Compound	Functional	Remark	Bond dissociation energy at 0 K [eV]
the gas-phase dissociation RhCp(C2H4)(CO) → Rh(C2H4)(CO) + Cp	B2GP-PLYP-D3(BJ)//ωB97X-D3(BJ)	not checked against measurements	3.97
the gas-phase dissociation GaEt3 → GaEt2 + C2H5	r2SCAN-D4//ωB97X-D3(BJ)	not checked against measurements	2.71
the gas-phase dissociation Ir(SiH3)(CO) → Ir(SiH3) + CO	B2GP-PLYP-D3(BJ)//ωB97X-D3(BJ)	not checked against measurements; includes a large, rough spin-orbit shift	2.81
O atom loss from gaseous IrO(OH)2 to form Ir(OH)2	B2GP-PLYP-D3(BJ)//ωB97X-D3(BJ)	not checked against measurements; includes a large, rough spin-orbit shift; a ground state's spin is unsure	5.08
the gas-phase dissociation TaF4(OtBu) → TaF3(OtBu) + F	B2GP-PLYP-D3(BJ)//ωB97X-D3(BJ)	not checked against measurements	6.13
gas-phase dissociation Zr(NH2)(NMe2)2 → Zr(NMe2)2 + NH2	r2SCAN-D4//ωB97X-D3(BJ)	not checked against measurements; a ground state's spin is unsure	4.31
O atom loss from gaseous NbOBr2 to form NbBr2	ωB97M-V//ωB97X-D3(BJ)	not checked against measurements	7.24
the gas-phase dissociation ZnMe2(NH3) → ZnMe2 + NH3	PBE0-D3(BJ)//ωB97X-D3(BJ)	not checked against measurements	0.27